Calculated properties

Within r²SCAN, the (0 0 1) surface of Rb2GeBr4 in Pnma (differently terminated) is found to have a surface energy of 0.12 J m-2.
Within r²SCAN, the (11-22) surface of YPtAs in P-6m2 is found to have a surface energy of 1.07 J m-2.
The (111) surface of Li2LuBiTe4 in P2/m was studied in r2SCAN+rVV10, where its surface energy equals 0.44 J m-2.
Within r²SCAN, the (20-21) surface of V4SiC3 in P6_3/mmc is found to have a surface energy of 2.14 J m-2.
The (1 0 0) surface of MgBeSi2As4 in I-4 was studied in r²SCAN, where its surface energy equals 0.78 J m-2.
Within r2SCAN+rVV10, the (0001) surface of Ta3Mo18Tc4S47 in P3 is found to have a surface energy of 0.20 J m-2.
The (1 0 -1) surface of Ta4Ni3Os3Rh2 in Pm (spin-restricted) was studied in r²SCAN, where its surface energy equals 2.95 J m-2.
Within r²SCAN, the (0 0 1) surface of KB4CN3 in Cmcm (remark: may be polar) is found to have a surface energy of 0.59 J m-2.
The (0 0 1) surface of V3Tc2 in I4/mmm was studied in r²SCAN, where its surface energy equals 3.55 J m-2.
Within r²SCAN, the (10-12) surface of Hf2W3Al in P6_3/mmc is found to have a surface energy of 2.77 J m-2.
The (10-14) surface of TiVO3 in R-3 was studied in r²SCAN, where its surface energy equals 1.45 J m-2.
Within r²SCAN, the (1 1 0) surface of Zn20Al19As18P3S20 in Cm (remark: may be polar) is found to have a surface energy of 0.87 J m-2.
Within r²SCAN, the (201) surface of Sc2O3 in Pbcn (remark: perhaps lowered by a distortion) is found to have a surface energy of 1.61 J m-2.
The (10-11) surface of Zr5Bi3 in P63/mcm was studied in r2SCAN+rVV10, where its surface energy equals 1.22 J m-2.
Within r²SCAN, the (2 0 1) surface of Mg2NiO4 in Cmmm (spin-restricted) is found to have a surface energy of 1.21 J m-2.
The (0001) surface of Sm2Mg2NiCuBi4 in P3m1 was studied in r2SCAN+rVV10, where its surface energy equals 0.67 J m-2.
Within r2SCAN+U+rVV10, the (0 0 1) surface of NaNi2ScO6 in C2/m (spin-restricted) is found to have a surface energy of 0.48 J m-2.
Within r²SCAN, the (0 0 1) surface of AlSF in P4_2/mmc is found to have a surface energy of 0.81 J m-2.
The (110) surface of jadeite (NaAlSi2O6) in C2/c was studied in r²SCAN, where its surface energy equals 0.92 J m-2.
The (02-21) surface of Ba4Sr4Ca4H5F19 in P3m1 was studied in r²SCAN, where its surface energy equals 0.33 J m-2.
Within r²SCAN, the (1 0 -1) surface of Sc4TaC4 in C2/m is found to have a surface energy of 1.35 J m-2.
Within r²SCAN, the (211) surface of AlF3 in Pm-3m is found to have a surface energy of 1.05 J m-2.
Within r2SCAN+rVV10, the (1 0 -1) surface of Pb2Te3 in C2/c is found to have a surface energy of 0.31 J m-2.
Within r²SCAN, the (1 1 0) surface of NaFe4Pt2 in P4_2/mnm is found to have a surface energy of 1.25 J m-2.